Computed values

| compound | symmetry | system | functional | remark | result |
|---|---|---|---|---|---|
| CaAg2SeTe | P3m1, trigonal | - | r2SCAN | - | electron effective mass m* 0.14 m_e |
| CaP3 | C2/m, monoclinic | - | r2SCAN | - | mean atomic volume 21 Å3/atom |
| LuInSi2O7 | C2, monoclinic | - | r2SCAN+D3(BJ) | doubtful: it includes the strain energy of another functional's geometry | energy of mixing ΔE_mix (reference states: In2Si2O7 and Lu2Si2O7, both in space group C2/m) 5.216 meV/atom |
| CsRbH4N2 | Pm, monoclinic | in the CsKH4N2 lattice | HSE12 | - | calculated direct gap E_g,dir 3.789 eV |